Computed values

r²SCAN gives the (010) surface of monoclinic Ag2 Cu3 In1 [Cm, No. 8] (4.6 Å film) a DOS within ~0.2 eV of E$_F$ of 0.337 states/eV per atom.
r²SCAN gives a (110) film of MnAu2Zn (about 9 Å thick, with Pd for the outermost Au) a DOS within ~0.2 eV of E$_F$ of 0.435 states/eV per atom, a spin polarization near the Fermi level of -16.41 % and a largest single-site spin moment (m$_{max}$) of 4.483 μB.
r²SCAN gives anti-rutile dititanium nitride a DOS within ~0.2 eV of E$_F$ of 0.454 states/eV per atom.
HSE12s predicts that the (110) surface of cubic Ag1 Mg1 Pt1 Zr1 [F$\bar{4}$3m, No. 216] (9.3 Å film) has a DOS within ~0.2 eV of E$_F$ of 0.528 states/eV per atom.
r²SCAN predicts that a thin film exposing the (100) face of La1 Ni2 P1 Sn1 (about 11 Å thick (on the ordered crystal's own axes), with Y for the outermost La) has a DOS within ~0.2 eV of E$_F$ of 0.666 states/eV per atom.
r²SCAN gives monoclinic Au4 Cu2 Sr3 [C2/m, No. 12] a DOS within ~0.2 eV of E$_F$ of 0.363 states/eV per atom.
GGA-PBEsol gives the (110) surface of Co3Cu2Al8 [Cmmm] (13.1 Å film) a DOS within ~0.2 eV of E$_F$ of 0.441 states/eV per atom.
HSE gives the (001) surface of orthorhombic Ag1 Ce1 Si2 [Cmcm, No. 63] (6.2 Å film) a DOS within ~0.2 eV of E$_F$ of 0.411 states/eV per atom, a spin polarization near the Fermi level of 23.22 % and a largest single-site spin moment (m$_{max}$) of 1.018 μB.
TM gives the (010) surface of monoclinic Mo1 N2 W1 Zr1 [Cc, No. 9] (10.4 Å film) a DOS within ~0.2 eV of E$_F$ of 0.461 states/eV per atom.
HSE predicts that the (001) surface of orthorhombic In1 Pt4 [Imma, No. 74] (13.9 Å film) has a DOS within ~0.2 eV of E$_F$ of 0.488 states/eV per atom.
rMS-RPBEl gives a thin film exposing the (010) face of Ga3 Pt1 Ru2 (about 13 Å thick ({110} on the underlying cubic axes)) (remark: doubtful) a DOS within ~0.2 eV of E$_F$ of 0.422 states/eV per atom.
WC gives the (101) surface of L10 VRh (6.5 Å film) a DOS within ~0.2 eV of E$_F$ of 1.277 states/eV per atom.